Computed values

We ran r2SCAN meta-GGA on tetragonal NpNCl (P4/nmm) and found that its formation energy is -2.02 eV per atom.